First-principles data

Y3Zn2Al (C2/m) was studied in SevenNet-0 (machine-learned potential), where its highest phonon frequency at q = 0 for the cell used in the calculation equals 214.1 cm⁻¹.

BeCdZn2S4 (R3m) was studied in MGGAC, where its harmonic average of the effective mass of holes over crystal directions equals 0.645 m_e.

AlGa2N2P (Cm, no. 8) was studied in PBEsol (remark: doubtful: the gap is so narrow that the bands may be inverted), where its harmonic average of the effective mass of holes over crystal directions equals 0.385 m_e.

Within PBEsol, ordered CsAuTe2.5Se0.5 (C2, no. 5) is found to have a harmonic average of the effective mass of holes over crystal directions of 0.336 m_e, a shear modulus (VRH average) of 7.06 GPa, a VRH Young's modulus of 18.61 GPa, a highest phonon frequency at q = 0 for the cell used in the calculation of 186.9 cm⁻¹, a mixing energy relative to CsAuSe3 and CsAuTe3 in the C2/c structure of 5.428 meV atom⁻¹ and a Poisson's ratio (Voigt–Reuss–Hill average) of 0.318.

Within PBEsol, cadmium lead oxide (CdPbO3) (R-3, no. 148) is found to have a mean atomic volume of 14 Å³ per atom.

Within PBEsol, intermetallic Zn3Al (R-3m, no. 166) is found to have a formation energy from the elements of 0.0 eV per atom.

Pt2SSe2Te (P3m1) was studied in LDA (remark: doubtful: it relaxed to a cell whose proportions differ from the given one's by over 8%), where its formation energy from the elements equals -0.4 eV per atom.

TaPd2Al (P4/mmm) (+2% biaxial strain in the (001) plane, other dimensions held) was studied in HSE06 (remark: without LO-TO splitting), where its highest Γ-point phonon frequency equals 262 cm⁻¹.